Calculated properties

Compound & Case & Theory & Remark & Result \\
\hline
hydroxylated monoclinic HfO2(-111), with 2.3 terminal OH and 2.3 bridging OH per nm² & MoO2Cl2 adsorbed on a full inhibitor layer of (dimethylamino)trimethylsilane (bound by SiMe3(NMe2) + H* → SiC3H9* + C2H7N; 3.1 per nm²), less one molecule per cell,, 1.31 nm² cell, gas at 10 Pa & transition-state theory on ωB97M-V//r2SCAN+rVV10 & not checked against measurements; the reference layer relaxed to a lower form; with estimated vibrations & log10 of the equilibrium fractional coverage by the intact molecule, ignoring reactions (400 °C) 0.0 \\
O-precovered W(110) (θ = 0.5 ML, threefold hollows, 2×1 structure) & tricarbonyl(trimethylenemethane)ruthenium adsorbed, 1.13 nm² cell, gas at 10 Pa & transition-state theory on optB88-vdW//r2SCAN+rVV10 & not checked against measurements; a bond of the adsorbed molecule is much longer than in the gas; a lower, reacted state exists & log10 of the equilibrium fractional coverage by the intact molecule, ignoring reactions (250 °C) -8.5 \\